formula	symmetry	case	theory	shear stress (true) at 21% applied shear strain [GPa]	shear stress (true) at 24.5% applied shear strain [GPa]	shear stress (true) at 28% applied shear strain [GPa]	shear stress (true) at 31.5% applied shear strain [GPa]	shear stress (true) at 35% applied shear strain [GPa]	shear stress (true) at 38.5% applied shear strain [GPa]
Si (silicon)	Fd-3m	ordered alloy with Mg substituting for 1 of 16 Si atoms, neutral Si15Mg supercell, space group F-43m, (111)[11-2] shear, all other stress components relaxed	DFT-r2SCAN	5.34	5.83	6.15	6.09	6.11	6.13